Computed values

Calculations on tetragonal NbRu2V (P4/mmm, tetragonal) with PBEsol yield a B_0 of 262 GPa.

With PBEsol, we obtain for La2CoMnO6 (R-3) a B_0 of 180 GPa.

With PBEsol, we obtain for trigonal Hf2N3V (P-3m1, trigonal) (remark: doubtful) a B_0 of 287 GPa.

With SevenNet-l3i5 (machine-learned potential), we obtain for monoclinic Ag2Au3Mg2Pd5 (C2/m, monoclinic) a B_0 of 118 GPa.

With r2SCAN, we obtain for hexagonal CoGeSc (P-62m, hexagonal) a B_0 of 141 GPa.

Calculations on rhombohedral AgInSn (R3m, rhombohedral) with MACE-MPA-0 (machine-learned potential) yield a B_0 of 48 GPa.

With PET-OMAD-S+D3(BJ) (machine-learned potential), we obtain for monoclinic Ga2S2Te (Cc, monoclinic) a B_0 of 35 GPa.

Calculations on rhombohedral Bi2Cs5Cu (R-3m, rhombohedral) with PBEsol yield a B_0 of 13 GPa.

Calculations on NiAl2 (Fm-3m) with r2SCAN yield a B_0 of 122 GPa.

Calculations on monoclinic As3ScTe3Y5 (Cm, monoclinic) with MACE-MPA-0 (machine-learned potential) yield a B_0 of 67 GPa.

With MACE-MPA-0 (machine-learned potential), we obtain for rhombohedral CCr2Zn (R-3m, rhombohedral) a B_0 of 134 GPa.

With HSE06, we obtain for cubic Po (Pm-3m, cubic) a B_0 of 53 GPa.

With PBEsol, we obtain for orthorhombic Al5MnRh6 (Cmmm, orthorhombic) a B_0 of 211 GPa.

With MACE-MPA-0 (machine-learned potential), we obtain for monoclinic Ni5Pt2 (C2/m, monoclinic) a B_0 of 215 GPa.

With EAM (force field), we obtain for hexagonal Al3PdTa2 (P6_3/mmc, hexagonal) (remark: doubtful: it relaxed to a cell whose proportions differ from the given one's by over 8%) a B_0 of 134 GPa.

With PET-OMat-S (machine-learned potential), we obtain for Ag3Ga2AlSe6 (I-4) a B_0 of 51 GPa.